{"compound": "Bi4Sc2Sr3", "space_group": "C2/m, monoclinic", "method": "r2SCAN+rVV10", "avg. Bader vol. (Sr) [Å^3]": 21.9, "avg. Bader vol. (Sc) [Å^3]": 14.8, "avg. Bader vol. (Bi) [Å^3]": 54.1}
{"compound": "HfTa2Nb2", "space_group": "R-3m", "method": "r2SCAN", "avg. Bader vol. (Hf) [Å^3]": 16.0, "avg. Bader vol. (Ta) [Å^3]": 20.3, "avg. Bader vol. (Nb) [Å^3]": 18.6}
{"compound": "CoNdGe", "space_group": "P4/nmm, tetragonal", "method": "r2SCAN", "avg. Bader vol. (Nd) [Å^3]": 22.0, "avg. Bader vol. (Co) [Å^3]": 14.0, "avg. Bader vol. (Ge) [Å^3]": 24.4}
{"compound": "Fe2ScB2C", "space_group": "I4/mmm, tetragonal", "method": "r2SCAN", "avg. Bader vol. (Sc) [Å^3]": 9.9, "avg. Bader vol. (Fe) [Å^3]": 11.4, "avg. Bader vol. (B) [Å^3]": 7.5, "avg. Bader vol. (C) [Å^3]": 14.5}
{"compound": "K5U2O4F9", "space_group": "C2/c", "method": "r2SCAN", "avg. Bader vol. (K) [Å^3]": 19.5, "avg. Bader vol. (U) [Å^3]": 14.0, "avg. Bader vol. (O) [Å^3]": 17.7, "avg. Bader vol. (F) [Å^3]": 15.7}
{"compound": "Zr4AuC2Bi", "space_group": "P-6m2", "method": "r2SCAN", "avg. Bader vol. (Zr) [Å^3]": 13.9, "avg. Bader vol. (Au) [Å^3]": 27.2, "avg. Bader vol. (C) [Å^3]": 15.2, "avg. Bader vol. (Bi) [Å^3]": 29.7}
{"compound": "In3Ba9O2", "space_group": "P-3m1, trigonal", "method": "r2SCAN", "avg. Bader vol. (Ba) [Å^3]": 32.9, "avg. Bader vol. (In) [Å^3]": 61.9, "avg. Bader vol. (O) [Å^3]": 16.2}
{"compound": "AlAuCa", "space_group": "P4/nmm, tetragonal", "method": "r2SCAN", "avg. Bader vol. (Ca) [Å^3]": 15.2, "avg. Bader vol. (Au) [Å^3]": 41.4, "avg. Bader vol. (Al) [Å^3]": 9.8}
{"compound": "ZrAsP", "space_group": "P4/nmm", "method": "r2SCAN", "avg. Bader vol. (Zr) [Å^3]": 13.0, "avg. Bader vol. (As) [Å^3]": 22.9, "avg. Bader vol. (P) [Å^3]": 17.7}
{"compound": "Pt4Ge3Si", "space_group": "Pm", "method": "r2SCAN", "avg. Bader vol. (Pt) [Å^3]": 19.3, "avg. Bader vol. (Ge) [Å^3]": 13.6, "avg. Bader vol. (Si) [Å^3]": 10.8}
{"compound": "Mn8Nb3Si", "space_group": "P3m1, trigonal", "method": "r2SCAN", "avg. Bader vol. (Nb) [Å^3]": 15.3, "avg. Bader vol. (Mn) [Å^3]": 12.8, "avg. Bader vol. (Si) [Å^3]": 17.2}
{"compound": "NH4CuPO4·H2O", "space_group": "P21/c", "method": "r2SCAN+U+rVV10", "avg. Bader vol. (N) [Å^3]": 16.0, "avg. Bader vol. (H) [Å^3]": 2.1, "avg. Bader vol. (Cu) [Å^3]": 10.1, "avg. Bader vol. (P) [Å^3]": 2.8, "avg. Bader vol. (O) [Å^3]": 15.1}